r2SCAN run on Ba3MgO9TiW [P6_3mc] (remark: signs depend on the cell's orientation) finished: SHG tensor component d33 = -2.60 pm/V, SHG tensor component d31 = 0.64 pm/V
r2SCAN+SOC run on Ga5La3O14Pd [P321], conduction-band electrons (remark: The electrons are so heavy that they may hop rather than move in bands, which the calculation assumes) finished: S (300 K, doping 1e+18 cm⁻³) = -752 μV K⁻¹, S (300 K, doping 1e+19 cm⁻³) = -554 μV K⁻¹, S (300 K, doping 1e+20 cm⁻³) = -355 μV K⁻¹, S (300 K, doping 1e+21 cm⁻³) = -154 μV K⁻¹
r2SCAN run on Gd3NbO7 [Pnma], temperature: 300 K finished: a-axis phonon thermal conductivity κ_ph = 2.6 W/(m K), b-axis lattice thermal conductivity = 2.2 W/(m K), phonon thermal conductivity parallel to c = 1.7 W/(m K)
r2SCAN+SOC run on Cu3AsS4 [Pmn21], holes (remark: The undoped crystal's own electrons and holes change the coefficient by 10 μV/K or more up to 10¹⁸ per cm³ at 300 K, up to 10²⁰ at 600 K and up to 10²⁰ at 900 K, and the second set's often at heavier doping and lower temperature too. Those values, of which some even have their sign reversed, hang on the gap, and on giving electrons and holes the same relaxation time. r2SCAN usually makes a gap too narrow. HSE06 gives these bands a gap of 0.94 eV) finished: maximum S²σ/τ at 300 K for abs(S) ≥ 100 μV/K = 8.9 ×10¹⁰ W/(m K² s)
r2SCAN run on O14P4Sn3 [P2_1/c] finished: highest lattice vibrational frequency = 1248 cm^-1, zone-center wavenumber ν_LO of the highest longitudinal mode = 1248 cm^-1, phonon band center = 484 cm^-1, equivalent Debye temperature for the first phonon frequency moment = 928 K, max. phononic bandgap width = 131 cm^-1, phonon zero-point energy E_ZP = 89.9 meV per atom
r2SCAN run on AlNOZn [Pca2_1] finished: electronic dielectric constant = 4.23, lattice contribution to the static dielectric constant = 4.13, n = 2.06, Δn = 0.188, reflectivity below the band gap = 0.120, electronic polarisability = 5.95 Å³ per formula unit
r2SCAN run on MgIn2N2 [R-3m], at 600 K finished: lattice thermal conductivity along the a axis within a single 100 nm grain = 3.7 W/(m K), b-axis lattice thermal conductivity of a single 100 nm grain = 3.7 W/(m K), κ_L along c in a single 100 nm grain = 2.4 W/(m K)
r2SCAN run on AgAlP2S6 [Fdd2] finished: average second-order on-site IFC of Ag atoms = 18 N/m, average second-order on-site IFC of Al atoms = 131 N/m, average second-order on-site IFC of P atoms = 386 N/m, average second-order on-site IFC of S atoms = 158 N/m
r2SCAN run on Bi2BrLuO4 [P4/mmm] finished: average second-order on-site IFC of Lu atoms = 174 N/m, average second-order on-site IFC of Bi atoms = 223 N/m, average second-order on-site IFC of O atoms = 159 N/m, average second-order on-site IFC of Br atoms = 37 N/m
r2SCAN run on Ti2CN [R-3m] finished: λ_e-ph = 0.46, share of the total EPC constant due to the three lowest-frequency phonon branches = 33 %, T_c = 2.0 K, anisotropic superconducting transition temperature = 2.4 K, Tc (McMillan) = 2.3 K, Allen-Dynes superconducting critical temperature = 2.3 K
r2SCAN run on MgAgAs-type AuHoSn, temperature: 600 K finished: κ_L = 3.4 W/(m K), κ_L (isotopically pure) = 3.4 W/(m K), phonon thermal conductivity κ_ph in grains of size 100 nm = 2.3 W/(m K), thermal diffusivity α (lattice only) = 2.0 mm²/s, volumetric heat capacity at constant volume = 1.67 MJ/(m³ K), specific-heat-weighted anharmonic phonon linewidth in percent of frequency = 1.6
r2SCAN+U run on Ba2MnO3 [C2/c] finished: P_s = 0.0 μC cm⁻²